compound	symmetry	theory	result
SrAg10Al2	Fmmm	DFT-r2SCAN	spectral width of the indefinite-permittivity range 0.00 eV; interband ε2 averaged over 800–2500 nm 54
Sc4Ni5Al	P4/mmm, #123	DFT-r2SCAN	cell volume per atom 15 Å³/atom
Cs2Sr2IrO6	C2/m, #12	DFT-r2SCAN	energy above the convex hull 64 meV atom⁻¹; cohesive energy (E_coh) 4.51 eV per atom; ρ 5.54 g/cc; energy of formation including the spin-orbit interaction -1.875 eV per atom
GaNb4Se4S4	F-43m, #216	DFT-r2SCAN	TC 3.4 K; magnetic transition temperature (MFA) 23 K; Curie–Weiss temperature 23 K
ScMg2Au2Zn2	R-3m	DFT-r2SCAN	Sc 3d electron count per atom (filled states) 2.2; occupied Sc 3d band center relative to the Fermi level -1.98 eV; Au 5d electron count per atom (filled states) 9.7; occupied Au 5d band center relative to the Fermi level -5.23 eV; Zn 3d electron count per atom (filled states) 10; occupied Zn 3d band center relative to the Fermi level -7.45 eV
IrPdB	Fdd2, #43	DFT-r2SCAN	bulk elastic modulus 249 GPa
MgTiRh	P4/nmm	DFT-r2SCAN	reflectance at 450 nm 57 %; reflectance at 550 nm 59 %; reflectance at 633 nm 63 %; reflectance at 650 nm 62 %
Tl4Mn3Cl10	I4/mmm, #139	r2SCAN+U+rVV10	nearest-neighbour Mn–Cl distance 2.47 Å; nearest-neighbour Tl–Cl distance 3.12 Å